An ordered monolayer of the thiol C12H23F3S (R-SH → RS* + ½ H2, R = 12,12,12-trifluorododecyl) on pristine Pt(111) (3.75 × 10¹⁴ molecules/cm², 1 per cell) was studied in BEEF-vdW on rev-vdW-DF2 geometries (remark: not checked against measurements), where its grafting energy per molecule from the vapour onto the ungrafted surface (favourable when negative) equals -2.01 eV and its work function of the unfunctionalized surface equals 5.91 eV.

Within r2SCAN meta-GGA, the strontium–silicon complex (Sr_La–Si_La) in hexagonal La2O3 (charge -2, C1 symmetry, local vibrational mode: the highest of 2, mainly a stretch of O-Si) (remark: its lab check passed, but had no case like this; the structure may be metastable in r2SCAN) is found to have a harmonic wavenumber of 704 cm-1, a wavenumber ν̃ in the harmonic approximation (Si-30 replacing Si-28 on the defect's Si site) of 696 cm-1 and a harmonic vibrational frequency with ¹⁸O substituted for ¹⁶O at an O site 1.71 Å from the defect Si atom of 682 cm-1.

Within HISS, Ti on Al's site next to interstitial H in wurtzite AlN (space group P63mc) (net spin 0 μB at charge 0 and 1 μB at charge -1) (remark: such barriers missed their lab check, and real ones can be far lower) is found to have a Marcus activation energy for electron capture by the defect in charge state 0 of 0.63 eV.

An ordered monolayer of the carboxylic acid C12H25NO2 (R-COOH → RCOO* + H*, R = 11-aminoundecyl, H* on a surface anion) on bare monoclinic ZrO2(-111) was studied in optB88-vdW on rev-vdW-DF2 geometries (remark: not checked against measurements; a small difference, which magnifies errors), where its differential reaction energy per molecule from 2.25 to 4.51 molecules/nm² (negative = favorable) equals -3.1 eV.

Rhodium diffusion by exchange with a vacancy in cubic NiSi2 (space group Fm-3m) (on the Si sublattice, in a pair with one Si vacancy) was studied in optB86b-vdW on r2SCAN geometries (remark: not checked against measurements; a lower, disordered structure isn't counted; may not be converged with the cell's size), where its vacancy–solute binding energy, positive for attraction equals -0.31 eV.

the gas-phase dissociative ionization e⁻ + Zr(NMe2)3(SMe) → Zr(NMe2)2(SMe)⁺ + NMe2 + 2 e⁻ was studied in B2GP-PLYP-D3(BJ)//ωB97X-D3(BJ) (remark: not checked against measurements), where its reaction threshold energy from thermochemistry at 0 K equals 9.40 eV.

Within DD-PBE0 on HSE06 geometries, barium substituting for hafnium (Ba_Hf) in monoclinic HfO2 (charge -1, spin 1/2, about C1 symmetry, nucleus: Hf with 7 O at 1.98 to 2.33 Å, 2.28 Å from the atom with the most spin) (remark: this charge is never the stable one) is found to have a Voronoi spin population of the atom of -0.012 electrons.

A C atom (in C4H12N2Ti; bonded to 3 H and N; one of 4 alike) of the adsorbed product of the step Ti(NMe2)3* → Ti(NMe2)2* + NMe2* (earlier: Ti(NMe2)4 dissociates at its bond to NMe2) on bare Ir(111) (coverage 0.98 per nm²) was studied in RPBE ΔSCF on r2SCAN+rVV10 geometries (remark: its lab check passed, but had no case like this; the product may have lower forms), where its C 1s binding energy (referenced to the Fermi level, calibrated to one measured line) equals 285.29 eV.